formula; symmetry; system; method; surface energy per unit area [J/m^2]
BaZnO2; Pna2_1, no. 33; (010) surface, 11.0 Å film; MACE-MPA-0+D3(BJ) (machine-learned potential); 0.71